Simulation summary

## WSSe homobilayer with atomic sequence S-W-Se-Se-W-S from the bottom, on the sliding pathway from AbA BcB to AbA CaC, +4% in-plane biaxial strain, sites labeled bottom to top, uppercase for anions and lowercase for cations
optB86b-vdW results
remark: not checked against measurements; sensitive to the choice of valence shells
interlayer binding energy: 23.84 meV/Å²
sliding energy barrier: 16.75 meV per unit cell
sliding energy barrier per unit area: 1.713 meV/Å²
critical shear stress for interlayer sliding: 447 MPa

## antiparallel bilayer of GaSe-type InTe sliding from AbbA BaaB to AbbA CbbC stacking, site order: bottom to top, uppercase = anion
rev-vdW-DF2 results
remark: not checked against measurements; sensitive to the choice of valence shells
interlayer binding energy (in AbbA CbbC stacking): 15.96 meV/Å²
ΔE_slide from AbbA CbbC stacking: 31.63 meV per unit cell
sliding barrier per area (out of AbbA CbbC stacking): 1.954 meV/Å²
sliding barrier per unit cell out of AbbA BaaB stacking: 19.66 meV per unit cell
peak interlayer shear stress (out of AbbA CbbC stacking): 395 MPa

## AbA/BcB/CaC/AbA/CaC-stacked 5-layer MoSe2, site order: bottom to top, uppercase = anion
optB86b-vdW results
remark: not checked against measurements; sensitive to the choice of valence shells
binding energy per interface between layers: 24.98 meV/Å²

## stack of α-In2Se3-type In2S3 (fourfold side up), α-In2Se3-type In2S3 (fourfold side down) and α-In2Se3-type In2S3 (fourfold side down) (bottom to top) in AcBbA BaAcB AbBcA stacking, site order: bottom to top, uppercase = anion
optB86b-vdW results
remark: not checked against measurements; rough, as the gap is nearly or fully closed; this method probably binds layers somewhat too strongly
binding energy per interface between layers: 19.31 meV/Å²

## stack of two antiparallel CdCl2 monolayers slipping from the AbC AcB to the AbC BaC stacking sequence, site order: bottom to top, uppercase = anion
rev-vdW-DF2 results
remark: not checked against measurements; this method probably binds layers somewhat too strongly
interlayer binding energy: 11.85 meV/Å²
sliding energy barrier: 13.04 meV per unit cell
sliding energy barrier per unit area: 1.026 meV/Å²

## 5-layer stack of BN in Ab Bc Cb Bc Ca stacking, site order: bottom to top, uppercase = anion
optB86b-vdW results
remark: not checked against measurements; this method probably binds layers somewhat too strongly
binding energy per interface between layers: 25.45 meV/Å²

## PtS2 monolayer on a polar CuGaP2Se6 monolayer, PtS2 on the polar layer's Cu-bearing face, √3×√3 on 1×1 cells twisted by 30°, polar layer strained to fit with its dipole pointing at the interface
rev-vdW-DF2 results
remark: not checked against measurements; the polarity is only the starting one, as the polar layer doesn't keep both; sensitive to the choice of valence shells
interlayer binding energy: 21.17 meV/Å²
interlayer gap Δz between the interfacial atomic planes: 2.950 Å

## a parallel bilayer of MgI2 sliding from AbC AbC to AbC BcA stacking, sites lettered from the bottom, anions in capitals
r2SCAN+rVV10 results
remark: not checked against measurements
interlayer binding energy for AbC AbC stacking: 11.01 meV/Å²
barrier for layer sliding away from the AbC AbC registry: 14.23 meV per unit cell
sliding barrier per area out of AbC AbC stacking: 0.953 meV/Å²
interlayer sliding barrier out of the AbC BcA stacking: 12.42 meV per unit cell
maximum restoring shear stress for interlayer sliding away from AbC AbC stacking: 197 MPa